First-principles data

When Si(001) with 1 Si removed and 1 F, 1 Ge and 1 H atoms added (configuration 661914) is calculated with our DFT code (PBEsol), the energy difference ΔE with respect to the starting configuration is -3.84 eV.

We ran DFT-r2SCAN on ZrGe<sub>2</sub> [Cmcm] and found that its ΔH<sub>f</sub> is -0.63 eV per atom.

We ran our DFT code (r2SCAN) on zinc-doped GaAs with a dopant concentration of 10^17.65 cm⁻³, grown at 500 °C and anion share 1 and found that its log10 p (cm^-3) is 17.59, its acceptor binding energy is 0.0222 eV, its log₁₀(solubility/cm⁻³) is 19.65 and its supersaturation of the dopant is -0.631 eV.

When Na<sub>2</sub>B<sub>3</sub>N<sub>3</sub>S [P321] is calculated with r2SCAN+rVV10, the total magnetic moment per atom is 0.00 Bohr magnetons per atom.

We ran VASP (PBE, initial state) on H3C–Si–Si(O)–Cl dimers at −1% strain and found that its Si(2p) core-electron binding energy shift at the left atom is -0.07 eV and its Si 2p core-level shift of the right atom is 0.96 eV.

We ran optB86b-vdW on Ac<sub>2</sub>BiI<sub>2</sub> [R-3m] and found that its total magnetic moment per atom is 0.00 Bohr magnetons per atom.

When the (0001) surface of YRh5 [P6/mmm] is calculated with r2SCAN+rVV10, the surface energy per unit area is 2.41 J/m^2.

When CrVO5 [C2] is calculated with DFT-r2SCAN, the calculated density is 3.42 g cm⁻³ and the cohesive energy E<sub>c</sub> is 5.34 eV per atom.

We ran PET-MAD, on structures that it relaxed and DFT didn't on the (210) surface of TaRuAs [Pnma] (remark: on (210), nearest to Ta) and found that its activation energy for dissociative chemisorption of N<sub>2</sub>(g) (ML potential energies and geometries) is 1.10 eV, its MLIP activation barrier E<sub>a</sub> for dissociation of adsorbed N<sub>2</sub> at MLIP-optimized geometries is 1.70 eV, its energy of the N<sub>2</sub> dissociation transition state, optimised and evaluated with a machine-learned interatomic potential is 1.10 eV and its N<sub>2</sub> dissociation final-state energy E<sub>FS</sub> (adjacent fragments, ML potential energies and geometries) is -0.28 eV.

When Cs<sub>2</sub>Pd<sub>2</sub>Pt [C2/m] is calculated with a learned potential, on a structure that the potential relaxed and DFT didn't, the MLIP-relaxed volume (no DFT relaxation) is 29.79 Å³ per atom, the formation energy from a machine-learning potential on its own relaxed structure without DFT relaxation is 0.160 eV per atom and the ΔE<sub>MLIP</sub> vs. competing phases (MLIP-relaxed, not DFT-relaxed) is 186 meV atom⁻¹.

We ran r2SCAN+rVV10 on GdSeBr [Pmmn] and found that its computed minimum direct band gap is 2.72 eV.

We ran DFT-PBE on NaBa<sub>2</sub> [I4/mmm] and found that its calculated density is 2.92 g cm⁻³, its energy relative to competing phases is 31 meV atom⁻¹, its cohesive energy E<sub>c</sub> is 1.60 eV per atom and its density of states at the Fermi level is 1.47 per eV per atom.

When Ba<sub>2</sub>CaF<sub>6</sub> [P-3] (ion: Ca, by: vacancy, directions: 1) is calculated with r2SCAN+rVV10 (on a learned potential's structures, which DFT didn't relax again where its forces were small, with any size correction from that potential's own relaxations), the Ca vacancy migration barrier is 0.45 eV.

We ran DFT-PBE on the (110) surface of CaAu [Pm-3m] and found that its vacuum work function is 2.94 eV.

We ran r2SCAN+rVV10 on the (001) surface of La2RuIr [I4/mmm] and found that its vacuum work function is 2.13 eV.

We ran DFT-r2SCAN on Ir<sub>6</sub>BeSn<sub>5</sub>B [P-62m] and found that its calculated density is 13.58 g cm⁻³, its energy relative to competing phases is 77 meV atom⁻¹, its cohesive energy E<sub>c</sub> is 5.59 eV per atom and its density of states at the Fermi level is 0.24 per eV per atom.

When Ba<sub>2</sub>NiSn<sub>3</sub> [Pmmn] is calculated with DFT-PBE, the total magnetic moment per atom is 0.00 Bohr magnetons per atom.

We ran DFT-r2SCAN on SiC: 4H-SiC with 1 C, 1 N and 1 O added, and 2 Si removed, structure cc1b23 and found that its energy difference ΔE with respect to the starting configuration is -14.69 eV.

When Cu/In-codoped MgTe (25% CdTe, N_Cu = 10^17.5 cm⁻³, N_In = 10^16.3 cm⁻³, T<sub>growth</sub> = 900 °C, anion share = 0.8) is calculated with VASP (PBEsol) (remark: in holes, at the solubility limit), the log10 of the doping limit per cubic centimeter is 16.48.

When EuCuO2 [R-3m] is calculated with DFT-r2SCAN, the ΔH<sub>f</sub> is -2.17 eV per atom.

We ran r2SCAN+rVV10 on BeGa2As2I2 [P-421m] and found that its ΔH<sub>f</sub> is -0.48 eV per atom.

Experiment gives Cs2ZnCl4 (Pnma) a density of 3.329 g/cm³ (pycnometry). When Cs<sub>2</sub>ZnCl<sub>4</sub> [Pnma] is calculated with DFT-r2SCAN, the calculated density is 3.34 g cm⁻³, the energy relative to competing phases is -24 meV atom⁻¹ and the cohesive energy E<sub>c</sub> is 3.13 eV per atom.

We ran optB86b-vdW on the (10-10) surface of BiTaBr<sub>6</sub> [P-6m2] (remark: perhaps lowered by a distortion) and found that its surface energy per unit area is 0.08 J/m^2.

We ran DFT-PBE on HO–Si(O)(O)–NH–Si(O)–CH3 dimers at +0.5% strain and found that its strain and steric energy is 1.33 eV per dimer and its IE is 4.29 eV.

When +1% strained diamond (111) with a mixed 2:1 H/OH termination is calculated with our DFT code (LDA) (remark: counted from the hydrogen-terminated face), the induced surface stress is -0.148 N/m.

When cubic PbZrO<sub>3</sub> [Pm-3m] is calculated with r2SCAN+rVV10, the total magnetic moment per atom is 0.00 Bohr magnetons per atom.

We ran DFT-r2SCAN on Ra<sub>2</sub>PdAu [Fm-3m] and found that its calculated density is 9.52 g cm⁻³, its cohesive energy E<sub>c</sub> is 3.15 eV per atom and its density of states at the Fermi level is 0.468 per eV per atom.

When LaAgC [C2/m] (spin-unpolarized) is calculated with r2SCAN+rVV10, the ΔH<sub>f</sub> is -0.26 eV per atom.

We ran r2SCAN+rVV10 on cubic Cs<sub>2</sub>AgBiBr<sub>6</sub> and found that its total magnetic moment per atom is 0.00 Bohr magnetons per atom.

We ran r2SCAN+rVV10 on TlInF6 [R-3] and found that its calculated density is 6.23 g cm⁻³, its energy relative to competing phases is 40 meV atom⁻¹ and its cohesive energy E<sub>c</sub> is 3.70 eV per atom.

We ran r2SCAN ΔSCF with a full core hole on the HO–Si(O)(O)–Si–SH surface dimer under +0.5% strain and found that its O 1s core-level shift is 0.43 eV, its Si(2p) core-electron binding energy shift at the left atom is 2.50 eV and its Si 2p core-level shift of the right atom is 0.75 eV.

We ran r2SCAN+rVV10 on CrTeBr [Pmmn] (remark: the magnetic order is undecided) and found that its total magnetic moment per atom is 1.02 Bohr magnetons per atom.